{"formula": "Mg7Mn5O12", "sg": "P3m1", "xc": "r2SCAN+U shifted to the HSE06 gap", "refractive index for 589 nm light polarised normal to the c axis": 1.89, "refractive index n in the crystallographic c direction at λ = 589 nm": 1.91}